Calculated properties

| Compound | Case | Functional | E_surf [J m-2] |
|---|---|---|---|
| 2H-aluminum monophosphide(10-10) | t_film = 10.0 Å | SevenNet-l3i5+D3(BJ) (machine-learned potential) | 1.04 |